First-principles data

- lithium gallium oxide [I-42d]: OFR2 calculated smallest direct gap 3.339 eV; vs experiment: LiGaO2 (orthorhombic, Pna21): band gap 5.6 eV